At the rev-vdW-DF2 level, Se-substitutional N in freestanding ML 2H-WSe2 (remark: a lower bound, as the guest's own compounds aren't counted; not checked against measurements) shows an E_f (q = 0, W-rich, μ_N from N2 gas) of 0.29 eV and an E_f (q = 0, Se-rich, μ_N from N2 gas) of 1.03 eV.

At the rev-vdW-DF2 level, substitutional C on the B site (C_B) in freestanding monolayer h-BN (remark: a lower bound, as the guest's own compounds aren't counted; not checked against measurements) shows a formation energy in the neutral charge state in the B-rich limit, with C referenced to graphite of 4.31 eV and a formation energy in the neutral charge state in the N-rich limit, with C referenced to graphite of 1.76 eV.

According to HSE, Ta_W–V_S complex in free-standing monolayer 2H-WS2 (remark: not checked against measurements) has a formation energy when neutral (from bcc Ta, bcc W and α-S) of 2.46 eV.

According to HSE, the H-adatom–Mo-vacancy complex in a free-standing 2H-MoSe2 monolayer (remark: a lower bound, as the guest's own compounds aren't counted; not checked against measurements) has an E_f (q = 0, Mo-rich, μ_H from H2 gas) of 6.24 eV and an E_f (q = 0, Se-rich, μ_H from H2 gas) of 3.93 eV.

At the r2SCAN+rVV10 level, free-standing InSe monolayer with Mg at the In site (remark: not checked against measurements) shows a formation energy when neutral (from hcp Mg and solid In) of 0.00 eV.

At the rev-vdW-DF2 level, CH substituting for S in freestanding monolayer 2H-MoS2 (remark: a carrier spreads over the cell; not checked against measurements) shows a formation energy when neutral (from graphite, H2 gas and α-S) of 2.71 eV.

According to r2SCAN+rVV10, an extra O atom on the surface of free-standing puckered monolayer SnSe (remark: the same atoms are lower as another defect; depends on the cell's size; not checked against measurements) has a formation energy of the neutral defect relative to gas-phase O2 of -0.88 eV.

At the rev-vdW-DF2 level, substitutional defect Ta_Zr in an unsupported 1T-ZrSe2 sheet one monolayer thick (remark: not checked against measurements) shows a formation energy when neutral (from bcc Ta and hcp Zr) of 2.04 eV.

At the HSE level, Cl on S's site in free-standing monolayer PdS2 (pentagonal) (remark: a hybrid suits the metal reservoir poorly; a lower bound, as the guest's own compounds aren't counted; not checked against measurements) shows an E_f (q = 0, S-rich, μ_Cl from Cl2 gas) of 0.74 eV and an E_f (q = 0, Pd-rich, μ_Cl from Cl2 gas) of 0.10 eV.

At the r2SCAN+rVV10 level, adsorbed In atom (In_ad) on free-standing monolayer 1T-SnS2 (remark: depends on the cell's size; not checked against measurements) shows a formation energy in the neutral charge state (μ_In from bulk In) of 0.27 eV.

According to rev-vdW-DF2, substitutional defect C_S in an unsupported 1T-ZrS2 sheet one monolayer thick (remark: the same atoms are lower as another defect; not checked against measurements) has a formation energy when neutral (from graphite and α-S) of 4.82 eV.

According to HSE, Ta replacing one Mo atom in an isolated Janus MoSSe monolayer of 2H type (remark: not checked against measurements) has a formation energy for q = 0, chemical potentials from bcc Ta and bcc Mo of -0.36 eV.

At the rev-vdW-DF2 level, Mo-substitutional Sb in freestanding ML 2H-MoTe2 (remark: not checked against measurements) shows a formation energy when neutral (from solid Sb and bcc Mo) of 3.38 eV.

According to rev-vdW-DF2, O on S's site in free-standing monolayer SnS (puckered) (remark: depends on the cell's size; not checked against measurements) has a ΔH_f of the neutral defect from O2 gas and α-S of -1.33 eV.

According to r2SCAN+rVV10, substitutional defect Co_Pt in an unsupported 1T-PtS2 sheet one monolayer thick (remark: not checked against measurements) has a formation energy when neutral (from hcp Co and fcc Pt) of 0.73 eV.

According to r2SCAN+rVV10, monolayer penta-PdSe2 (free-standing) containing F_Se (remark: a lower bound, as the guest's own compounds aren't counted; not checked against measurements) has an E_f (q = 0, Se-rich, μ_F from F2 gas) of -0.88 eV and an E_f (q = 0, Pd-rich, μ_F from F2 gas) of -1.14 eV.